First-principles data

According to PET-OMat-S (machine-learned potential), Ag8Cu in C2/m has a mean atomic volume of 17.2 Å³ per atom.